{"formula": "ordered WS₀.₇₅Te₁.₂₅", "sg": "P3m1, No. 156", "case": "V_S⁰ (site 2 of 3), 48-atom cell, μ_i = μ_i(pure element)", "xc": "rVV10", "defect formation energy [eV]": 3.8}
{"formula": "ordered PtS₀.₅Se₁.₅", "sg": "P3m1, No. 156", "case": "V_Se⁰ (site 2 of 3), 24-atom cell, μ_i = μ_i(pure element)", "xc": "PET-OMAD-S (machine-learned potential)", "remark": "doubtful: it includes the strain energy of another functional's geometry", "defect formation energy [eV]": 2.0}
{"formula": "ordered Sn₀.₂₅Si₁.₂₅Ge₀.₅C", "sg": "P1, No. 1", "case": "Siᵢ⁰, 24-atom cell, μ_i = μ_i(pure element)", "xc": "r2SCAN+rVV10", "remark": "doubtful: it includes the strain energy of another functional's geometry", "defect formation energy [eV]": 3.6}
{"formula": "ordered Sc₀.₇₅In₀.₂₅N", "sg": "I4/mmm, No. 139", "case": "Nᵢ⁰, 32-atom cell, μ_i = μ_i(pure element)", "xc": "MACE-MPA-0 (machine-learned potential)", "defect formation energy [eV]": 3.2}
{"formula": "ScAl₂InO₆", "sg": "R3, No. 146", "case": "V_Al⁰ (site 2 of 2), 40-atom cell, μ_i = μ_i(pure element)", "xc": "DFT-PBEsol", "defect formation energy [eV]": 12.4}
{"formula": "TiHfCN", "sg": "R3m", "case": "neutral C vacancy (next to 6 Ti), 32-atom cell, from the pure elements", "xc": "DFT-r2SCAN", "remark": "doubtful: it includes the strain energy of another functional's geometry", "defect formation energy [eV]": 1.4}
{"formula": "CdZn₅S₄Se₂", "sg": "P3m1, No. 156", "case": "V_Se⁰ (next to 4 Zn), 36-atom cell, μ_i = μ_i(pure element)", "xc": "DFT-PBE", "defect formation energy [eV]": 3.4}
{"formula": "ordered Al₀.₅Ga₀.₅P", "sg": "P4̄m2, No. 115", "case": "V_Al⁰, 32-atom cell, μ_i = μ_i(pure element)", "xc": "PET-OMat-S (machine-learned potential)", "defect formation energy [eV]": 5.0}
{"formula": "MgZnO2", "sg": "Cmmm", "case": "neutral Li interstitial, 32-atom cell, from the pure elements", "xc": "DFT-PBE", "defect formation energy [eV]": 0.2}
{"formula": "BiAsO₄", "sg": "P2₁/c, No. 14", "case": "V_O⁰ (site 3 of 4), 24-atom cell, μ_i = μ_i(pure element)", "xc": "DFT-PBE", "remark": "doubtful: it includes the strain energy of another functional's geometry", "defect formation energy [eV]": 1.5}
{"formula": "α-TiBr₃", "case": "Ti_Br⁰, 32-atom cell, Ti-rich growth conditions", "xc": "vdW-DF-C09", "remark": "doubtful: it includes the strain energy of another functional's geometry", "defect formation energy [eV]": 1.2}
{"formula": "Sr₃P₄", "sg": "P1, No. 1", "case": "V_P⁰ (7-fold site), 28-atom cell, P-rich growth conditions", "xc": "DFT-PBEsol", "defect formation energy [eV]": 1.7}
{"formula": "NbWAl₁₀", "sg": "P312, No. 149", "case": "V_Al⁰ (site 3 of 5), 36-atom cell, μ_i = μ_i(pure element)", "xc": "DFT-PBE", "defect formation energy [eV]": 2.0}
{"formula": "ordered SnS₁.₅Se₀.₅", "case": "V_Se⁰ in a sheet, 36-atom cell, μ_i = μ_i(pure element)", "xc": "revPBE", "remark": "doubtful: it includes the strain energy of another functional's geometry", "defect formation energy [eV]": 1.2}
{"formula": "MoP", "sg": "P3m1, No. 156", "case": "V_P⁰, P-rich chemical potentials, 36 atoms per supercell, biaxial ε_∥ = +1.2% in (0001)", "xc": "AM05", "remark": "doubtful: it includes the strain energy of another functional's geometry", "defect formation energy [eV]": 3.7}
{"formula": "WMo₂S₆", "sg": "Cm, No. 8", "case": "V_S⁰ (site 5 of 6), 27-atom cell, μ_i = μ_i(pure element)", "xc": "PBE+D3(BJ)", "defect formation energy [eV]": 3.2}